DFT results

Hf3N (R-3c) by PBEsol => calculated VBM–CBM gap 0.00 eV